{"formula": "LaNd3Fe4O12", "sg": "Pm", "xc": "r²SCAN linear response, Monte Carlo", "antiferromagnetic ordering temperature T_N from linear-response exchange parameters [K]": 645}
{"formula": "Gd2Sc2OsCl4", "sg": "C2/c", "xc": "r2SCAN meta-GGA", "current spin polarization along the optimal direction [%]": 0.0, "largest altermagnetic band splitting [eV]": 0.00, "avg. altermagnetic splitting ΔE_avg [eV]": 0.000, "energy of the lowest non-altermagnetic order relative to the lowest altermagnetic order [meV per magnetic atom]": -6.3}
{"formula": "Th2URe2", "sg": "#127", "xc": "r2SCAN meta-GGA", "largest atom-resolved magnetic moment [μB]": 0.68, "saturation magnetisation μ_0M_s [T]": 0.00, "magnitude of the spin polarization at the Fermi level [%]": 0.0, "energy of the lowest non-ferromagnetic order relative to the ferromagnetic state [meV per magnetic atom]": -5}
{"formula": "RaSrTh2O6", "sg": "#146", "xc": "r2SCAN meta-GGA", "total magnetic moment per atom [μB/atom]": 0.00}